Simulation summary

DFT-PBEsol run on Zn3S2Se (Pmn21) finished: cell volume per atom = 20.2 Å3/atom
PET-OMat-S (machine-learned potential) run on Ba4P2IBr (P2/m, monoclinic) finished: Voigt–Reuss–Hill shear modulus = 13.67 GPa, Hill-averaged Young's modulus = 34.52 GPa, Poisson's ratio νH in the Hill approximation = 0.263, isotropic aggregate VP = 3.164 km s⁻¹, transverse wave speed cT in a polycrystalline solid = 1.795 km s⁻¹, elastic Debye temperature θD = 173.7 K
optPBE-vdW run on InGa3P3Sb (P3m1, trigonal), +0.8% (11-20) biaxial strain finished: calculated band-gap energy = 0.00 eV
DFT-PBEsol run on Cu3Ga (Fm-3m) finished: formation enthalpy = -0.10 eV per atom
DFT-PBEsol run on niobium nickel silicide (NbNi2Si2) (I4/mmm, tetragonal) (remark: without LO-TO splitting) finished: top zone-centre optical mode = 553 cm-1
PET-OMat-S (machine-learned potential) run on NiB2 (Pmmn) finished: formation enthalpy = 0.03 eV per atom
DFT (LDA) run on Mg4Pd3In intermetallic (P4/mmm, tetragonal) finished: mean density of states in a window of roughly ±0.2 eV centred on EF = 0.360 states/eV per atom
DFT-HSE06 run on ordered Sn0.5Ge0.5Se2 (C2, monoclinic), -2% uniaxial deformation along [100] finished: frequency of the lowest Γ-point optical mode (negative values denote imaginary frequencies) = 47.88 cm-1
r2SCAN+D3(BJ) run on calcium aluminum nitride (Ca3AlN) (Pm-3m, cubic) finished: mean density of states in a window of roughly ±0.2 eV centred on EF = 0.638 states/eV per atom
WC run on Y3AuNiCuAl3 (P-6, hexagonal) finished: mean density of states in a window of roughly ±0.2 eV centred on EF = 0.732 states/eV per atom
DFT-HSE06 run on ZrCuIn intermetallic (F-43m, cubic), in the ZrAuIn lattice finished: mean density of states in a window of roughly ±0.2 eV centred on EF = 0.156 states/eV per atom, Fermi-surface average of vF = 2.799 10⁵ m/s
DFT-r2SCAN run on thortveitite-type Sc2Si2O7 finished: ε(0) = 9.8
DFT-r2SCAN run on V2In intermetallic (I4/mmm, tetragonal) (remark: without LO-TO splitting) finished: top zone-centre optical mode = 303 cm-1
PET-OMAD-S (machine-learned potential) run on ordered InP0.8As0.2 (I-4m2, tetragonal) finished: cell volume per atom = 26.0 Å3/atom
DFT-HSE06 run on ZnPbP2 (I-42d), on the lattice of ZnSnP2 finished: calculated lowest direct bandgap = 0.806 eV
DFT-PBEsol run on K2CdThTe2S2 (P2/m, monoclinic) finished: calculated band-gap energy = 1.01 eV
DFT-PBEsol run on silver rhodium lead sulfide (AgRhPbS4) (Imma, orthorhombic) finished: Voigt–Reuss–Hill shear modulus = 29.29 GPa, Hill-averaged Young's modulus = 78.14 GPa, Poisson's ratio νH in the Hill approximation = 0.334, isotropic aggregate VP = 4.328 km s⁻¹, transverse wave speed cT in a polycrystalline solid = 2.161 km s⁻¹, elastic Debye temperature θD = 263.1 K
HISS run on titanium boride (Ti2B) (R3m, rhombohedral) finished: calculated band-gap energy = 0.00 eV
OFR2 run on Mo2BP (P63/mmc) finished: cell volume per atom = 12.8 Å3/atom
rVV10 run on 3R-TaS2 finished: calculated band-gap energy = 0.00 eV
DFT-r2SCAN run on Hg5MgS4Te2 (P3m1, trigonal) (remark: without LO-TO splitting) finished: top zone-centre optical mode = 337 cm-1
DFT-PBEsol run on ZrRuPdGa intermetallic (I-4m2, tetragonal) finished: frequency of the lowest Γ-point optical mode (negative values denote imaginary frequencies) = 137.5 cm-1, phonon-limited basal-plane resistivity at 300 K = 85.70 uOhm cm, phonon contribution to the c-axis resistivity at 300 K = 6.305 uOhm cm, electron-phonon coupling constant λ = 0.257, electron mean free path at 300 K = 9.989 nm
SevenNet-0 (machine-learned potential) run on Ag2NaAsSe4 (I-4, tetragonal) finished: formation enthalpy = -0.28 eV per atom
r2SCAN+D3(BJ) run on V3Cu2 intermetallic (I4/mmm, tetragonal), under 3 GPa finished: cell volume per atom = 12.1 Å3/atom